At the rev-vdW-DF2 level, a two-dimensional crystal of boron monophosphide (P6_3/mmc, no. 194) (1 layer) shows an ionization energy of 5.24 eV.
At the PBE+D3 level, a two-dimensional crystal of stannic selenide shows an ionization energy of 6.10 eV.